First-principles data

Q: What does RPBE ΔSCF on r²SCAN+rVV10 geometries give for a surface Mo atom (bonded to 10 Mo, and to O of the adsorbate; 0.1 Å above the adsorbate-free surface's top heavy atom; one of 2 alike) beside intact adsorbed CoCp(CO)2 on clean Mo(110) (surface coverage 0.89 nm⁻²) (remark: its lab check passed, but had no case like this)?
A: The binding energy of the Mo 3d5/2 photoemission line (zero at the Fermi level, calibrated using one measured line) is 227.84 eV and the molybdenum 3d5/2 core-electron binding energy shift (ΔCEBE) from the same level in the substrate is -0.06 eV.